- RbCuS in I4/mmm, tetragonal, I$\bar{4}$m2 symmetry prior to optimization: r2SCAN+D4 mean electronic relative permittivity 3.333, long-wavelength refractive index (mean over directions) 1.826, birefringence (extraordinary less ordinary index) -0.219
- CsAgCaH4 in I4mm: mTASK hole mass (harmonic mean over directions) 6.717 m_e
- KInSiGeO$_6$ in C2, monoclinic: MACE-MPA-0 (machine-learned potential) transverse speed of sound in a polycrystal 3.355 km/s, elastic Debye temperature 467.6 K
- Mg$_4$SSe$_2$Te in R3m, rhombohedral: DFT-PBEsol theoretical band gap 1.37 eV
- HgZn$_3$S$_2$Te$_2$ in R3m, rhombohedral: DFT-PBEsol formation energy -0.43 eV/atom
- TiCu$_3$S$_4$ in P$\bar{4}$3m, cubic: DFT-PBEsol shear modulus (Hill average) 18.78 GPa, Young's modulus (Hill average) 48.45 GPa, elastic constant C11 85.56 GPa, elastic constant C12 14.90 GPa, elastic constant C44 11.95 GPa, Poisson's ratio (Hill average) 0.290
- Tl$_2$MnSnTe$_4$ in I$\bar{4}$2m, tetragonal: DFT-HSE06 theoretical band gap 1.10 eV
- Sr2CaTe3 in P-3m1: DFT-PBEsol lowest optical phonon at the zone centre (negative if imaginary) 66.17 cm⁻¹, mean electronic relative permittivity 6.458, mean linear thermal expansion coefficient at 300 K 15.19 10⁻⁶/K, thermal expansion coefficient across the c axis at 300 K 15.31 10⁻⁶/K, thermal expansion coefficient along the c axis at 300 K 14.94 10⁻⁶/K, mean Grüneisen parameter at 300 K 1.442